First-principles data

Compound  Symmetry  Case  Functional  Result
TiNbB2  Pm, no. 6  -  SevenNet-l3i5 (machine-learned potential)  mean atomic volume 11.1 A^3/atom
YRu2Ga2C  P4/mmm  -  HSE06  B0 177 GPa
Mg3AsClI2  Pm, no. 6  -  r2SCAN  Mg–neighbour distance averaged over the 4 closest atoms 2.658 angstrom
SrGa4O7  C2/c  +0.75% uniaxial strain along [010]  HSE06+BSE  n_BSE(589 nm) 1.835